Simulation summary

gaseous HfI3⁻, anion of: hafnium triiodide | ωB97M-V//ωB97X-D3(BJ) (remark: a ground state's spin is unsure; spin-contaminated) | ground-state spin multiplicity 1
gaseous TaEt4 | ωB97M-V//PBE0-D3(BJ) | ground-state spin multiplicity 2